At the r2SCAN+D3(BJ) level, triclinic ordered Sn0.75Si0.25AsS in P1 shows an electron effective mass of 0.47 electron masses.
According to r2SCAN+D3(BJ), monoclinic K2CdSnS4 in C2 has an electron effective mass of 0.37 electron masses.